Calculated properties

MoWS$_2$Te$_2$ (space group P$\bar{6}$m2, no. 187), shear strain of +0.75% between the [11$\bar{2}$0] and [0001] directions by r2SCAN+rVV10 (remark: without LO-TO splitting) => highest optical phonon frequency at Γ 413 cm^-1